We ran r2SCAN+rVV10 on a (105)-oriented Hf<sub>2</sub>Zn surface [I4/mmm] and found that its γ<sub>surf</sub> is 2.22 J/m2.